First-principles data

Q: What does PBEsol on HSE06 geometries give for a nearest-neighbor Cl_{C}–C_{Si} pair in 4H-carborundum (4H polytype, charge +2, spin 1/2, on the hexagonal site of Si and the quasi-cubic site of C, about Cs symmetry, nucleus: Si with 4 C at 1.87 to 1.91 Å, 2.61 Å from the atom with the most spin, mean of 2 alike)?
A: The net spin on the atom (in its Voronoi cell) is 0.038 electrons.

Task: estimate the PBEsol on HSE06 geometries result for a nearest-neighbor H_{i}–Al_{La} pair in hexagonal lanthanum sesquioxide (charge 0, spin 1/2, about C1 symmetry, nucleus: La with 7 O at 2.33 to 2.80 Å and 1 H at 2.69 Å, with the most spin) (remark: this charge is never the stable one; the cell is far too small for this state).
Answer: net spin on the atom (in its Voronoi cell) 0.129 electrons

Q: What does r2SCAN on HSE06 geometries give for a nearest-neighbor v_{O}–Ta_{Hf} pair in hafnium zirconate (HfZrO4) [Pc] (polar orthorhombic phase, Hf and Zr in alternate (001) planes, charge -2, spin 1/2, on the O site with 1 Hf and 2 Zr at a mean 2.11 Å, about C1 symmetry, nucleus: O with 1 Hf at 2.05 Å, 1 Ta at 2.12 Å and 1 Zr at 2.15 Å, 2.12 Å from the atom with the most spin)?
A: The net spin on the atom (in its Voronoi cell) is 0.043 electrons.

Q: What does HSE give for a nearest-neighbor F_{O}–Al_{Hf} pair in o-hafnium(IV) oxide [Pca2_1] (charge +1, spin 1/2, on the O site with 3 Hf at a mean 2.10 Å, about C1 symmetry, nucleus: F with 2 Hf at 2.10 to 2.24 Å and 1 Al at 2.32 Å, part of the defect, 2.92 Å from the atom with the most spin) (remark: a lower, rearranged state exists; the electron may be partly the host's own)?
A: The net spin on the atom (in its Voronoi cell) is -0.002 electrons.

Task: estimate the r2SCAN on HSE06 geometries result for the Sc_{C} defect in cubic diamond (carbon) (charge 0, spin 1/2, about Cs symmetry, nucleus: C with 4 C at 1.52 to 1.55 Å, 2.23 Å from the atom with the most spin, mean of 2 alike).
Answer: net spin on the atom (in its Voronoi cell) 0.030 electrons

Task: estimate the DD-PBE0 on HSE06 geometries result for Ga on P's site in zinc-blende InP [F-43m] (charge +3, spin 1/2, about Cs symmetry, nucleus: P with 4 In at 2.51 to 2.58 Å, 4.52 Å from the atom with the most spin, mean of 2 alike) (remark: this charge is never the stable one).
Answer: net spin on the atom (in its Voronoi cell) 0.045 electrons

Task: estimate the r2SCAN on HSE06 geometries result for N on Si's site next to Se on Si's site in diamond cubic Si [Fd-3m] (charge 0, spin 1/2, about C3v symmetry, nucleus: Si with 3 Si at 2.33 to 2.35 Å and 1 Se at 2.42 Å, with the most spin, mean of 3 alike) (remark: the cell is far too small for this state; sensitive to the k-mesh).
Answer: net spin on the atom (in its Voronoi cell) 0.062 electrons

Task: estimate the HSE result for a nearest-neighbor Cl_{O}–Al_{Zr} pair in m-zirconium(IV) oxide (charge -1, spin 1/2, on the O site with 3 Zr at a mean 2.09 Å, about C1 symmetry, nucleus: Zr with 7 O at 2.03 to 2.33 Å, 3.96 Å from the atom with the most spin).
Answer: net spin on the atom (in its Voronoi cell) 0.023 electrons, net s spin on the atom (in its PAW sphere) 0.002 electrons and net d spin on the atom (in its PAW sphere) 0.019 electrons

Task: estimate the DD-PBE0 on HSE06 geometries result for the Mn_{i} defect in zinc blende SiGe (an ordered alloy, charge +1, spin 2, about C3v symmetry, nucleus: Si with 1 Mn at 2.40 Å and 4 Ge at 2.40 to 2.47 Å, 2.4 Å from the atom with the most spin).
Answer: net spin on the atom (in its Voronoi cell) 0.034 electrons

Task: estimate the HSE result for Fe on Ga's site next to interstitial N in wurtzite GaN [P63mc] (charge +2, spin 2, about C1 symmetry, nucleus: Ga with 4 N at 1.94 to 1.97 Å, 3.26 Å from the atom with the most spin) (remark: may be spin-contaminated).
Answer: net spin on the atom (in its Voronoi cell) 0.010 electrons, net s spin on the atom (in its PAW sphere) 0.002 electrons, net p spin on the atom (in its PAW sphere) 0.006 electrons and net d spin on the atom (in its PAW sphere) 0.003 electrons

Q: What does HSE give for a nearest-neighbor P_{Si}–P_{Si} pair in hafnon (hafnium(IV) silicate) (charge -1, spin 1/2, about C1 symmetry, nucleus: P with 3 O at 1.55 to 1.58 Å and 1 P at 2.23 Å, part of the defect, 2.23 Å from the atom with the most spin) (remark: this charge is never the stable one)?
A: The net spin on the atom (in its Voronoi cell) is 0.069 electrons, the net s spin on the atom (in its PAW sphere) is 0.026 electrons, the net p spin on the atom (in its PAW sphere) is 0.031 electrons and the net d spin on the atom (in its PAW sphere) is 0.003 electrons.

Q: What does HSE give for the Rh_{i} defect in beta-trisilicon tetranitride (charge +2, spin 1/2, about Ci symmetry, nucleus: Si with 4 N at 1.70 to 1.78 Å, 2.81 Å from the atom with the most spin, mean of 2 alike)?
A: The net spin on the atom (in its Voronoi cell) is 0.000 electrons.

Task: estimate the PBEsol on HSE06 geometries result for a nearest-neighbor Zn_{Al}–Y_{Al} pair in α-aluminum(III) oxide (charge +2, spin 3/2, about C1 symmetry, nucleus: Y with 8 O at 2.07 to 3.02 Å, part of the defect, 3.04 Å from the atom with the most spin) (remark: the ground state is unsure).
Answer: net spin on the atom (in its Voronoi cell) 0.017 electrons

Q: What does PBEsol on HSE06 geometries give for Si on Ga's site next to a vacancy of Ga in zinc-blende GaP [F-43m] (charge +1, spin 3/2, about Cs symmetry, nucleus: P with 4 Ga at 2.36 to 2.37 Å, 3.79 Å from the atom with the most spin) (remark: the ground state is unsure; not a gapped ground state in this method)?
A: The net spin on the atom (in its Voronoi cell) is 0.048 electrons.